crystal	symmetry	method	remark	heat of formation [eV per atom]
As3 Ga1 In4 Sb2	Cm, #8	rSCAN	doubtful: it includes the strain energy of another functional's geometry	-0.31